- the first transition state in the aqueous cleavage of the Si-C bond of Si(CH3)(OH)2-CH3 (a cluster model of a low-k organosilicate) by F⁻, 3 further explicit waters, etchant at 1 mol/L, associative path; at this point: Si-F forms: ωB97M-V/SMD//B3LYP-D4 Si-C Wiberg bond order (bond to the leaving group) 0.81, intrinsic atomic orbital charge on the central Si 1.69 e, intrinsic atomic orbital charge on the leaving C -0.91 e, Si-F Wiberg bond order (forming bond) 0.19